First-principles data

Compound; Symmetry; Case; Method; Remark; Result
adsorbed HCHO on Si-terminated TaSi2(10-12); -; -; detailed balance with unit sticking on optB88-vdW//rev-vdW-DF2; "the same calculation in rev-vdW-DF2 missed its lab check on binding energies; the surface itself rearranges"; "desorption rate constant at 200 °C, log10(k/s⁻¹) -3.1; desorption rate constant at 300 °C, log10(k/s⁻¹) 0.4; desorption rate constant at 400 °C, log10(k/s⁻¹) 2.9"
3C polytype of SiC (F-43m) in which arsenic substitutes for 1.56% of the silicon atoms (7.6×10²⁰ dopants per cm³); -; periodic array of neutral dopants, at the undoped r2SCAN lattice, no spin-orbit coupling; TASK on r2SCAN geometries; the same calculation in HSE06 missed its lab check; "computed host band gap change from the same number of free electrons alone (jellium countercharge, no dopant atoms) -0.023 eV; optical effective mass of the undoped host with the same number of electrons added in a jellium background 0.321 mₑ; unscreened plasma frequency of the undoped host with the same number of electrons in a jellium background 1.80 eV"
Si0.5Ge0.5(100)-(2×1), with one F on each dimer atom; -; etch step (*GeF)(*Si)2SiF + HF(g) → (*GeF)(*Si)SiF2 + *SiH (HF breaking the Si-Si back bond), at the Si that starts bonded to F at 1.60, Si at 2.35, Si at 2.36 and Ge at 2.47 Å, whose 2.36 Å bond breaks, 1.22 nm² cell; transition-state theory on HSE06-D3(BJ)//r2SCAN+rVV10; "r2SCAN+rVV10 missed its lab check on barriers; one random arrangement of the alloy"; "log10(r/s⁻¹) for barrier crossing per vacant site from the gas at 1 Torr and 25 °C -17.6; log10(r/s⁻¹) for barrier crossing per vacant site from the gas at 1 Torr and 250 °C -8.7; log10(r/s⁻¹) for barrier crossing per vacant site from the gas at 1 Torr and 600 °C -3.9; base-10 logarithm of the first-order rate constant in s⁻¹ for reaction of the adsorbed reactant at 25 °C -15.1; base-10 logarithm of the first-order rate constant in s⁻¹ for reaction of the adsorbed reactant at 250 °C -3.1; base-10 logarithm of the first-order rate constant in s⁻¹ for reaction of the adsorbed reactant at 600 °C 3.3"
Pbcn-phase HfO2 with Al substituting 6.25% of the cations, compensated by O vacancies at 1.56% of O sites; -; stress-free, one quasi-random Hf30Al2O63 cell; HSE06 on r2SCAN+rVV10 geometries; not checked against measurements; "top of the occupied states relative to that of the polar Pca2_1 phase, anion-aligned -0.27 eV; E_CBM − E_CBM(polar Pca21 phase), aligned at the anions -0.16 eV"
Ga-P scission by HOAc (aqueous, GaP modeled as the cluster Ga(OH)2(H2O)-PH2); -; 3 further explicit waters, etchant at 1 mol/L, a path on which the metal first binds the new group; r2SCAN-D4/SMD//B3LYP-D4; "this method missed its lab check; includes the metal's uptake of water; the metal may hold too few waters"; "G(reactant complex) − G(separated reactants) at 25 °C -21.8 kJ/mol; activation free energy from the separated reactants to the first transition state (Ga–O bond formation) at 25 °C 15.7 kJ/mol; ΔG(INT1) at 25 °C relative to separated reactants (scissile bond intact, incoming non-water ligand coordinated to the metal) -29.1 kJ/mol; G(TS2) − G(separated reactants) for H transfer at 25 °C 27.4 kJ/mol; Gibbs free energy of the second intermediate (bond intact, new non-water ligand on the metal) relative to the separated reactants at 25 °C -12.9 kJ/mol; Gibbs free energy change from the separated reactants to the product complex at 25 °C -28.6 kJ/mol"
CH3CH(CH2)CH3* → CH3C(CH2)CH3* + H* on Al/Rh-terminated RhAl(110); -; -; rev-vdW-DF2; -; "C-H bond length in the transition state (breaking bond) 1.39 Å; magnitude of the imaginary vibrational wavenumber at the saddle point, slab kept rigid 391 cm^-1; net charge on the adsorbate at the saddle point (Bader partitioning) -0.12 e; zero-point energy contribution to the forward activation barrier -0.12 eV"
amorphous indium gallium oxide with an atomic In:Ga ratio of 3:1; -; "H atom (of a hydroxyl; nearest O at 0.968 and 2.55 Å; its O has In at 2.14 Å (which has 6 O), In at 2.31 Å (6 O)) at interstitial H (charge -1; as a hydroxyl; nearest metals In at 2.6 Å, Ga at 2.8 Å, Ga at 2.8 Å, In at 2.9 Å and Ga at 3.0 Å)"; LAK on r2SCAN geometries; "such values missed their lab check, which had only other elements; a learned potential made the glass; it may ionize in a larger cell; metals trap two of the electrons, and in HSE06 such forms are almost never as stable as charge +1"; "C_Q(²H) 0.299 MHz; ηQ 0.01"
monoclinic hafnium oxide; P2_1/c; defect pair of a Nb-on-Hf substitution and a vacancy on the O sublattice, on the O site with 3 Hf neighbours at a mean 2.08 Å, net spin 1 μB at charge +2 and 0 μB at charge +1; DD-r2SCAN; "a lower electronic state was found; such barriers missed their lab check, and real ones can be far lower"; "classical barrier for electron capture at charge state +2 (configuration-coordinate diagram) 0.59 eV; Marcus electron-capture barrier, q = +2 0.53 eV"
amorphous SiO2 containing one OH for every six silicon atoms (simulated as Si36O75H6); -; reaction Si-O + HF → Si-F + H-O of one molecule with one Si-O bond, at one 1.61 Å bond picked for a low transition state, with the attacked Si bonded to 4 O, and the leaving O to 2 Si at an angle of 130° to the bond; transition-state theory on r2SCAN+rVV10; "not checked against measurements; the glass is a bond-switching model; the attacked bond doesn't fully break; no tunnelling or back reaction"; log10 of the frequency factor in s⁻¹ at 900 °C, zero-point term included 12.1
MoS2 in the monolayer limit; -; one impact of a neutral 25 eV Xe atom, incident along the normal, on a line that passes 1.44 Å from S at the top and 1.89 Å from S at the top, slab at 0 K, depths below the host's highest atom, negative above it; r2SCAN molecular dynamics; one trajectory, not a mean; "potential energy gained by the system at time 1.3 fs -0.03 eV; potential energy gained by the system at time 11.6 fs 0.05 eV; potential energy gained by the system at time 22.3 fs 0.70 eV; potential energy gained by the system at time 33.4 fs 3.22 eV; potential energy gained by the system at time 45.7 fs 8.76 eV; potential energy gained by the system at time 48.5 fs 10.13 eV"
cubic gallium arsenide; -; vacancy on the Ga sublattice, charge 0, spin 3/2, about C3v symmetry, nucleus: Ga with 4 As at 2.45 to 2.46 Å, 6.19 Å from the atom with the most spin, mean of 3 alike; r2SCAN on HSE06 geometries; "rough, as it's sensitive to the k-mesh; the isotropic part lacks core polarization; in a test radical the isotropic part was over 25% off the all-electron value"; "gallium-69 contact hyperfine constant 5.97 MHz; b(⁶⁹Ga) (axial hf term, A∥ = a + 2b) 1.12 MHz"
organosilicate glass (SiCOH) with one methyl group to three Si (modelled as Si30C10O55H30); -; reaction Si-CH3 + NH3 → Si-NH2 + CH4 of one molecule with one Si-CH3 bond, at one 1.83 Å bond picked as typical, with the attacked Si bonded to 3 O and 1 C, and the leaving C to 3 H and 1 Si at angles of 109°, 111° and 112° to the bond; rev-vdW-DF2 on r2SCAN+rVV10 geometries; "the same calculation in r2SCAN+rVV10 missed its lab check on reaction energies; the glass is a bond-switching model"; reaction energy ΔE (from the isolated molecule and bare glass, byproduct released as gas, negative if favorable) -0.62 eV
an O vacancy near the interface of amorphous HfO2 on amorphous Al2O3; -; 0.1 Å into the amorphous Al2O3 from interface 1, total charge +1, reaction: H in the O vacancy → the vacancy + H on a nearby anion; r2SCAN; "one path at one site in one model; only H's modes are counted, with one too many at the saddle; not checked against measurements"; "change in forward barrier height due to zero-point energy, for hydrogen 0.010 eV; ΔE_ZPE‡ (forward, D) 0.007 eV; ZPE(transition state) − ZPE(final state) for hydrogen -0.081 eV; ΔZPE of the reverse barrier with deuterium -0.057 eV; zero-point energy correction to the reaction energy, with hydrogen 0.091 eV; reaction ZPE change, products minus reactants, with D 0.064 eV"
gas-phase dissociative electron attachment e⁻ + GaCl2(OMe) → GaCl(OMe) + Cl⁻; -; -; B2GP-PLYP-D3(BJ)//ωB97X-D3(BJ); not checked against measurements; thermochemical reaction threshold ΔE(0 K) 0.68 eV
methyl-terminated amorphous SiO2 with residual OH (2.8 Si-CH3 and 1.4 OH per nm²), a model of SiOCH; -; reaction OH* + EtSH → SEt* + H2O (EtSH = ethanethiol), 1.45 nm² cell, gas at 10 Pa; transition-state theory on r2SCAN+rVV10; "this method missed its lab check on sticking probabilities; one patch of a glass that a learned potential made; the slab may have a lower form; with estimated vibrations"; "common logarithm of the net per-site reaction rate in s⁻¹ at 150 °C, competition from other reactions ignored -12.9; common logarithm of the net per-site reaction rate in s⁻¹ at 250 °C, competition from other reactions ignored -10.5; common logarithm of the net per-site reaction rate in s⁻¹ at 350 °C, competition from other reactions ignored -8.9; common logarithm of the net per-site reaction rate in s⁻¹ at 450 °C, competition from other reactions ignored -7.7"
clean W(110); -; "MoCl5 adsorbed on a full inhibitor layer of trimethoxy(phenyl)silane (bound by SiPh(OMe)3 → SiC9H13O3* + ½ H2; 1.3 per nm²), 1.48 nm² cell"; transition-state theory on optB88-vdW//r2SCAN+rVV10; "not checked against measurements; with estimated vibrations"; "Arrhenius activation energy of molecular desorption at 400 °C 3.16 eV; base-10 logarithm of the rate constant for desorption of the intact molecule in s⁻¹ at 250 °C -11.8; base-10 logarithm of the rate constant for desorption of the intact molecule in s⁻¹ at 400 °C -5.0; base-10 logarithm of the rate constant for desorption of the intact molecule in s⁻¹ at 550 °C -0.7"
F_O substitution in the TaN(001)/amorphous Al2O3/TaN(001) sandwich containing 4.8 extra O per nm²; -; 8.9 Å from the electrode's outer plane at interface 1, in the amorphous Al2O3, at a site bonded to 3 Al, 8.0×10¹³ per cm²; r2SCAN; "one site in one model; includes a wider rearrangement of the stack; a lone defect's would differ; not checked against measurements"; E_f at the electrode's EF (F2 and O2 molecule references) 0.95 eV
ZrO2:(Y,Nb) in the polar Pca2₁ phase, on 6.25% and 6.25% of cation sites respectively; -; stress-free, one quasi-random Zr28Y2Nb2O64 cell, uniform polarization reversal with the polar and spacer layers swapping roles; r2SCAN; "the same calculation in r2SCAN+rVV10 missed its lab check; real films switch at far lower fields"; "intrinsic switching field from the maximum slope of the energy path, forward 7.7 MV/cm; Ec,int from the path's maximum slope, backward direction 8.9 MV/cm"
bare Ru(0001); -; "surface Ru atom (bonded to 9 Ru, and to O of the adsorbate; 0.1 Å above the adsorbate-free surface's top heavy atom) beside intact adsorbed N2O, coverage 0.99 per nm²"; PBEsol ΔSCF on r2SCAN+rVV10 geometries; at best metastable, as a reacted form is lower; "Ru 3d5/2 binding energy (referenced to the Fermi level, calibrated to one measured line) 279.87 eV; Ru 3d5/2 BE shift from the substrate signal -0.13 eV"
single-layer ZrSe2 stacked on polar single-layer Ga2Se3 with the α-In2Se3 structure; -; 1×1 on 1×1 cells, the polar layer strained to fit, the polar layer's dipole towards ZrSe2, which lies on its fourfold side; HSE06 on r2SCAN+rVV10 geometries; not checked against measurements; "VBM energy difference ΔE_VBM (ZrSe2 minus polar layer) -0.829 eV; E_VBM(ZrSe2) − E_vac(below the polar layer) -7.488 eV; conduction band offset of ZrSe2 relative to the polar layer -1.609 eV; ECB of ZrSe2 on the vacuum scale (zero in the vacuum beneath the polar layer) -6.301 eV"
gas-phase dissociative ionization e⁻ + RuCp(allyl) → Ru(allyl) + Cp⁺ + 2 e⁻; -; -; PBE0-D3(BJ)//ωB97X-D3(BJ); not checked against measurements; thermochemical reaction threshold ΔE(0 K) 12.53 eV
amorphous InGaZnO4 (cooled at 270 K/ps); -; "Ga atom (neighbours O at 1.82, 1.82, 1.84 and 1.92 Å; nearest metal In at 3.01 Å; 5.07 Å from the defect) at an O vacancy holding one H (charge 0; as H on metal; the missing O was bonded to 2 In and 2 Zn; nearest metals Zn at 1.9 Å, In at 2.0 Å, In at 2.5 Å, Zn at 2.8 Å and In at 3.5 Å)"; HSE06 on r2SCAN geometries; "a learned potential made the glass; this form is never the stable one in HSE06"; "site-projected s spin magnetisation (PAW sphere) 0.001 electrons; p-orbital spin population in the atom's PAW sphere 0.001 electrons; d spin density integrated over the atom's PAW sphere 0.001 electrons"
the reaction AlH(acac)* → AlH* + acac* on Al-terminated RuAl(100); -; acac: acetylacetonate; r2SCAN+rVV10//rev-vdW-DF2; this method puts whole depositions too far uphill; ΔE of reaction with adsorbates at infinite separation 1.73 eV
Al2O3; R-3c; corundum-type structure, in compression along [2-1-10], other stresses relaxed; r2SCAN; not checked against measurements; "ideal strength in compression (first peak of true stress vs. strain) 45.2 GPa; engineering compressive strain at the ideal compressive strength 12 %; ideal strength to Young's modulus ratio 0.104"
amorphous In-Ga-Zn-O (In:Ga:Zn = 10:1:1); -; "O atom (bonded to 3 In; to 4 In without the defect; 1.88 Å from the defect) at interstitial H (charge -1; as a hydroxyl; nearest metals In at 2.4 Å, In at 2.5 Å, In at 2.6 Å, In at 2.9 Å and In at 3.1 Å)"; r2SCAN; "not checked against measurements; a learned potential made the glass; it may ionize in a larger cell; metals trap two of the electrons, and in HSE06 such forms are almost never as stable as charge +1; without the cell's charged background, about 0.2 eV higher per unit of positive charge; with the core hole its sign may differ"; "initial-state O 1s core-level shift (CLS) from the mean O binding energy in the defect-free film -0.42 eV; ΔEB(O 1s, initial state) with respect to the same site in the defect-free cell -0.41 eV"
a-Si3N4 slab terminated by NH2 (4.3 nm⁻²) and NH (4.3 nm⁻²); -; "reaction N-H* + HfCl4 → N-HfCl3* + HCl at a full inhibitor layer of pivalic acid (bound by tBuCOOH + NH2* → C5H9O2* + NH3; 3.4 per nm²), 1.16 nm² cell, gas at 10 Pa"; transition-state theory on HSE06-D3(BJ)//r2SCAN+rVV10; "not checked against measurements; from a constrained structure, not a true saddle; its edge-sharing tetrahedra may be unusually reactive; one patch of a glass that a learned potential made; the slab has a lower form; with estimated vibrations"; "Arrhenius activation energy of the reaction from the adsorbed state at 250 °C 3.40 eV; log10 of the forward rate constant from the adsorbed state (s⁻¹) at 250 °C -21.9; log10 of the reaction probability at 250 °C -35.2"
gaseous BCl2(OH); -; name: dichloro(hydroxy)borane; B2GP-PLYP-D3(BJ)//ωB97X-D3(BJ); "not checked against measurements; the ion is at best metastable"; "AEA -0.31 eV; anion vertical detachment energy 1.17 eV"
Se on P's site in free-standing monolayer phosphorene; -; -; dielectric-dependent range-separated hybrid r2SCAN; -; "charge state with the lowest formation energy at midgap EF 0.00 e; highest accessible stable charge state q 1 e; lower limit of the stable charge-state range -1 e"
RbHg2; Imma; r2SCAN structure, axes a < b < c; LAK; -; ballistic-limit conductance per cross-sectional area, current crossing the (111) plane 0.352 ×10¹⁵ S/m²
aqueous cleavage of the Si-F bond of Si(OSiH3)3-F (a cluster model of fluorinated SiO2) by OH⁻; -; 3 further explicit waters, etchant at 1 mol/L, associative path; PBE0-D3(BJ)/SMD//B3LYP-D4; this method missed its lab check; "G(reactant complex) − G(separated reactants) at 25 °C 39.1 kJ/mol; Gibbs free energy of the intermediate (adduct) relative to the separated reactants at 25 °C -16.9 kJ/mol; G_rel(TS2) at 25 °C (Si–F bond rupture, isolated reactants = 0) -6.3 kJ/mol; Gibbs free energy change from the separated reactants to the product complex at 25 °C -30.1 kJ/mol"
Rh(111) with adsorbed Si2; -; -; optB88-vdW//rev-vdW-DF2; "the same calculation in rev-vdW-DF2 missed its lab check; an adsorbate's atoms are at most weakly bonded to each other; some starts fell apart, so it may be short-lived"; energy of formation from SiH4(g) and H2(g) -2.64 eV
COOH* → CO2* + H* on Ni/Si-terminated NiSi(111); -; -; rev-vdW-DF2; -; "O-H bond length in the transition state (breaking bond) 1.40 Å; magnitude of the imaginary vibrational wavenumber at the saddle point, slab kept rigid 1049 cm^-1; net charge on the adsorbate at the saddle point (Bader partitioning) -1.23 e; zero-point energy contribution to the forward activation barrier -0.20 eV"